DFT results

Q: What does r2SCAN-D4//ωB97X-D3(BJ) give for the insertion channel of the gas-phase SiF2 + Ti(CH3)Cl3 reaction leading to Ti(SiClF2)(CH3)Cl2 (remark: the same calculation in ωB97M-V missed its lab check on activation energies)?
A: The activation enthalpy at 298 K relative to the separated reactants on the singlet surface is -15.5 kJ/mol.

Q: What does RPBE//rev-vdW-DF2 give for NbF5 adsorbed on Si-terminated NbSi2(10-12) precovered with 16.9 Nb per nm² (1.53 nm² cell) (remark: the same calculation in rev-vdW-DF2 missed its lab check on clean surfaces; the surface itself rearranges; an adsorbed state may be short-lived; it may split as it lands; a ligand has nearly left the adsorbed molecule; the layer has a lower arrangement that the search missed; the layer is metastable)?
A: The coverage-induced change in adsorption energy from the clean surface (positive if weaker) is -4.40 eV.

Task: estimate the DFT (r2SCAN) result for sulfur interstitial migration in IrSi [Pnma, orthorhombic] (on the way S takes a site of Si and pushes that atom out, at the highest saddle for diffusion within the (100) plane, S next to 3 Si and 2 Ir, host Si displaced off the lattice sites).
Answer: S Bader charge -0.90 e and Bader atomic volume of sulfur 15.1 Å^3

Task: estimate the HSE06 on r2SCAN geometries result for an interstitial Sc in p-OSG (SiCOH), CH3/Si = 2/3 (charge +1, Fermi level at mid-gap, mean over cells' lowest sites) (remark: not checked against measurements; the glass is a bond-switching model).
Answer: solution energy relative to a free Sc atom -4.40 eV